We ran DFT-r2SCAN on Sc4TiRh5 [P4/mmm] and found that its states at the Fermi level is 0.55 per eV per atom.
We ran DFT-r2SCAN on K2TiH2F8 [P21/c] and found that its volume is 13.9 Å³/atom.
When C14H24AuKN2O6S2 [P-1] is calculated with r²SCAN+rVV10, the shear modulus is 4.9 GPa, the Young's modulus is 13.0 GPa, the Poisson ratio is 0.32, the density is 2.01 g/cm³, the hydrostatic bulk modulus is 12.0 GPa and the universal anisotropy index is 1.1.
We ran DFT-r2SCAN on WCrB [Pmma] and found that its states at the Fermi level per eV per atom of its element (W 5d) is 0.27, its states at the Fermi level per eV per atom of its element (Cr 3d) is 0.81 and its states at the Fermi level per eV per atom of its element (B 2p) is 0.061.
When LiPaICl4 [C2/m] is calculated with DFT-HSE06, the theoretical least direct gap is 3.01 eV.
When La6SnO12 [P-1] is calculated with DFT-r2SCAN, the electrons per atom (filled shells, Sn 5p) is 0.9, the band centre from the Fermi level (filled shells, Sn 5p) is -3.08 eV, the electrons per atom (filled shells, O 2p) is 4.8 and the band centre from the Fermi level (filled shells, O 2p) is -1.33 eV.
When CaLaAgTe2Se [Cmcm] is calculated with r²SCAN+rVV10, the bulk over shear modulus is 2.29, the longitudinal sound speed is 3.50 km/s, the transverse sound speed is 1.84 km/s, the mean sound speed is 2.06 km/s, the Debye temperature is 199 K and the minimum lattice thermal conductivity is 0.42 W/(m K).
We ran r²SCAN+rVV10 on La2S3 [R-3c] and found that its energy above hull is 104 meV/atom, its cohesive energy is 5.97 eV/atom and its density is 4.23 g/cm³. Experimentally, La2S3 (cubic, I-43d) has a density of 5.01 g/cm³ (theoretical density). Experimentally, La2S3 (phase not stated) has a cohesive energy of 6.04 eV per atom (heats of formation).
We ran r²SCAN shifted to the HSE06 gap on Cu12Mo3O16(SO4)5 [Pm] and found that its refractive index at long wavelengths is 1.96, its electronic permittivity is 3.83, its refractive index at 589 nm is 2.03, its birefringence at long wavelengths is 0.058, its birefringence at 589 nm is 0.078 and its Abbe number is 17.
When Mn3Pd2Pt3 [Cmmm] is calculated with DFT-r2SCAN, the electrons per atom (filled shells, Mn 3d) is 5.4, the band centre from the Fermi level (filled shells, Mn 3d) is -3.08 eV, the electrons per atom (filled shells, Pd 4d) is 9.3, the band centre from the Fermi level (filled shells, Pd 4d) is -3.02 eV, the electrons per atom (filled shells, Pt 5d) is 9.1 and the band centre from the Fermi level (filled shells, Pt 5d) is -3.15 eV.
We ran DFT-HSE06 on LaMg3P3 [R-3] and found that its theoretical band gap is 1.81 eV.
When Au3Al2 [Pnma] is calculated with DFT-r2SCAN, the mean Bader charge (Au) is -1.27 e and the mean Bader charge (Al) is 1.90 e.
When Ca3Co2Te2O12 [P1] is calculated with r²SCAN+U, the mean Bader basin volume (Ca) is 11.1 Å³, the mean Bader basin volume (Co) is 7.8 Å³, the mean Bader basin volume (Te) is 8.4 Å³ and the mean Bader basin volume (O) is 13.2 Å³.
We ran DFT-r2SCAN on TaNbVW [F-43m] and found that its sizes of spin moments (with spin-orbit coupling, V) is 1.47 μB.
We ran DFT-r2SCAN on L12 MgAl3 and found that its colour CIELAB (L*) is 95, its colour CIELAB (a*) is -1, its colour CIELAB (b*) is -1 and its colour CIELAB (C*) is 1.
When ZrFe [Pm-3m] is calculated with DFT-r2SCAN, the unscreened plasma energy of free electrons is 3.83 eV, the lowest plasmon is 11.49 eV, the sunlight absorbed by an opaque piece is 41 %, the daylight through a 10 nm film is 19 % and the mean interband ε2 from 800 to 2500 nm is 41.
We ran DFT-r2SCAN on Sr4RhGa3 [Pmm2] and found that its nearest neighbours (Rh–Ga) is 2.47 Å, its nearest neighbours (Ga–Ga) is 2.58 Å, its nearest neighbours (Sr–Rh) is 3.15 Å and its nearest neighbours (Sr–Ga) is 3.24 Å.
When RbEuPSe4 [P21/m] is calculated with r²SCAN+rVV10, the electrons per atom (filled shells, Se 4p) is 4.6 and the band centre from the valence band top (filled shells, Se 4p) is -3.61 eV.
When Zr2Cr30P19 [P-6] is calculated with DFT-r2SCAN, the nearest neighbours (Cr–P) is 2.30 Å and the nearest neighbours (Zr–P) is 2.76 Å.
We ran r²SCAN+rVV10 on K2BaSnSb2 [Pmc21] and found that its formation energy is -0.73 eV/atom.
We ran r²SCAN+rVV10 on K2LaNpTe4 [P2/m] and found that its electrons per atom (filled shells, K 3p) is 6.0, its band centre from the valence band top (filled shells, K 3p) is -14.22 eV, its electrons per atom (filled shells, La 5d) is 1.8, its electrons per atom (filled shells, La 4f) is 0.2, its band centre from the valence band top (filled shells, La 4f) is -1.56 eV and its electrons per atom (filled shells, Np 6d) is 1.9.
We ran GW (G0W0 from r²SCAN) on SrZn2O3 [Immm] and found that its quasiparticle weight at valence top is 0.77 and its quasiparticle weight at conduction bottom is 0.83.
We ran DFT-r2SCAN on KCoTiSe3 [P21/m] and found that its field gradient Vzz (K) is -1.45 ×10²¹ V/m², its field gradient's asymmetry (K) is 0.09, its quadrupole coupling size (K) is 2.11 MHz, its highest NQR line (K) is 1.06 MHz, its field gradient Vzz (Co) is 2.80 ×10²¹ V/m² and its field gradient's asymmetry (Co) is 0.40.
When Tl2PbZnF6 [R-3] is calculated with r²SCAN shifted to the HSE06 gap, the refractive index at 589 nm (across c) is 1.86 and the refractive index at 589 nm (along c) is 1.89.